Task: estimate the r2SCAN meta-GGA result for a B interstitial in Ti2N (P4_2/mnm) (most stable position, B coordination: 6 Ti + 2 N).
Answer: B Bader charge -1.66 e and B Bader volume 12.9 Å³

Task: estimate the r2SCAN meta-GGA result for interstitial B in amorphous Ta75Si25 (seeded in the largest open-volume sites and relaxed, site-averaged) (remark: a learned potential made the glass).
Answer: atoms-in-molecules (AIM) charge on B in its relaxed site -1.72 e, volume enclosed by the zero-flux surfaces around B at its equilibrium site 11.8 Å³, B magmom, relaxed site 0 μ_B and shortest interatomic distance from B after relaxation 2.13 Å